{"formula": "single Mg atom inserted into an amorphous SiCN:H network with 39 at.% H", "case": "charge +1, mean over cells' lowest sites", "xc": "DFT-r2SCAN", "remark": "this method missed its lab check; the glass is a bond-switching model; charge or spin leaves the guest in some cells", "distance from Mg to its nearest atom [Å]": 2.06}
{"formula": "the aqueous cleavage of the Si-Si bond of SiH2(SiH3)-SiH3 (a cluster model of silicon) by water (helped by HF)", "case": "3 further explicit waters, etchant at 1 mol/L, direct path with no adduct", "xc": "r2SCAN-D4/SMD//B3LYP-D4", "remark": "this method missed its lab check", "Gibbs energy barrier at 25 °C (largest rise from the reactants or any minimum reached first) [kJ/mol]": 137.7, "log10 of the Eyring rate per bond in s⁻¹ (25 °C, 1 mol/L of etchant)": -11.3}
{"formula": "aqueous [SbF6]⁻ ion", "case": "octahedral, singlet", "xc": "B3LYP-D4/C-PCM with no outer waters", "highest harmonic wavenumber [cm-1]": 605}
{"formula": "amorphous indium gallium zinc oxide with an atomic ratio of In:Ga:Zn = 3:2:1", "case": "Ga atom (bonded to 4 O; 3.71 Å from the defect) at an O vacancy (charge 0; the missing O was bonded to 3 In and 1 Ga; nearest metals Ga at 1.4 Å, In at 1.8 Å, In at 2.3 Å, In at 2.9 Å and Ga at 3.7 Å)", "xc": "HSE06 on r2SCAN geometries", "remark": "such values missed their lab check; a learned potential made the glass; the structure isn't a minimum in HSE06", "quadrupole coupling C_Q of ⁷¹Ga [MHz]": -22.2}
{"formula": "gas-phase reaction PH2(OMe) → PH2 + OMe", "xc": "PBE0-D3(BJ)", "P-O distance to the leaving ligand in the reactant [Å]": 1.635, "total Wiberg-Mayer bond order to the leaving ligand": 0.86, "relaxed force constant of the bond that breaks [N/m]": 438, "Bader charge on the leaving ligand in the reactant [e]": -0.76, "electronic dissociation energy to unrelaxed fragments [kJ/mol]": 338}
{"formula": "wz-Zn0.67Mg0.33O with Y and compensating vacancies on 4.17% and 2.08% of the cation lattice sites, respectively", "case": "stress-free, one quasi-random Zn29Mg16Y2O48 cell, single domain", "xc": "DFT-r2SCAN", "remark": "not checked against measurements", "elastic constant C11 [GPa]": 192, "elastic constant C12 [GPa]": 115, "elastic constant C13 [GPa]": 98, "elastic constant C33 [GPa]": 165, "elastic constant C44 [GPa]": 44}
{"formula": "the aqueous cleavage of the Si-Si bond of SiH2(SiH3)-SiH3 (a cluster model of silicon) by OH⁻ with N(CH3)4⁺", "case": "3 further explicit waters, etchant at 1 mol/L, its parts already together, associative path", "xc": "LC-ωPBE-D3(BJ)/SMD//B3LYP-D4", "remark": "this method missed its lab check; no saddle was found, so a constrained structure stands in for it", "Gibbs energy of the second transition state relative to the separated reactants (Si-Si breaks, 25 °C) [kJ/mol]": 69.4}
{"formula": "TiN(111) slab capped by a complete O plane in place of the next N plane, with one O–H bond per three capping O atoms", "case": "surface O atom (bonded to H and 3 Ti; level with the surface's top heavy atom; one of 4 alike)", "xc": "r2SCAN+rVV10", "remark": "an idealized termination", "bond length O-H [Å]": 0.96, "bond length O-Ti [Å]": 2.13}
{"formula": "CdTe", "sg": "F-43m", "case": "Mg on Cd's site at the Cd core of the 30° Shockley partial, Burgers vector 1/6⟨112⟩, line along ⟨110⟩, glide plane (111), core structure: glide set, unreconstructed, one defect per 18.5 Å of line", "xc": "HSE06 on r2SCAN geometries", "remark": "the same calculation in r2SCAN missed its lab check in Si; only the best place tried, as it's hardly bound or is repelled", "binding energy to the dislocation (positive if they attract, charge 0) [eV]": 0.02}
{"formula": "platinum (Pt)", "sg": "Fm-3m", "case": "H_i center, another low site, H next to 3 Pt, 1.71 Å from the nearest ideal Pt site", "xc": "DFT-r2SCAN", "remark": "run without spin, though r2SCAN would give the crystal moments", "vibrational energy ħω of H in the fixed host (lowest of three modes) [meV]": 75, "vibrational energy ħω of H in the fixed host (middle of three modes) [meV]": 114, "vibrational energy ħω of H in the fixed host (highest of three modes) [meV]": 114}
{"formula": "bare Co(0001)", "case": "Cl atom (bonded to 3 Co of the surface; one of 2 alike) of reacted Si(nPr)Cl3 (split into C3H7ClSi (on Co) and 2 × Cl (on Co)), coverage 1.19 per nm²", "xc": "r2SCAN ΔSCF on r2SCAN+rVV10 geometries", "remark": "its lab check passed, but had no case like this; other products may be lower", "core-level Cl 2p3/2 binding energy (from the Fermi level, calibrated to one measured line) [eV]": 198.71}
{"formula": "Ru(dmbd)(CO)2* on a-TiO2 (4.1 OH per nm²), formed via Ru(dmbd)(CO)3 → Ru(dmbd)(CO)2* + CO", "case": "reaction Ru(dmbd)(CO)2* + H2 → RuH(CO)2(dmbd·H)* (and then RuC8H12O2 leaves to the gas), 1.46 nm² cell, gas at 10 Pa", "xc": "transition-state theory on optB88-vdW//r2SCAN+rVV10", "remark": "not checked against measurements; a lower path may exist; one patch of a glass that a learned potential made; the saddle may be that of another motion", "log10 of the rate constant of the reaction from the adsorbed state in s⁻¹ (250 °C)": 6.7}